Computed values

the cesium cerium scandium telluride Cs3Ce2ScTe6 (C2/m) was studied in r²SCAN+rVV10, where its field gradient Vzz (Sc) equals 0.23 ×10²¹ V/m², its field gradient's asymmetry (Sc) equals 0.50, its quadrupole coupling size (Sc) equals 1.25 MHz and its highest NQR line (Sc) equals 0.260 MHz.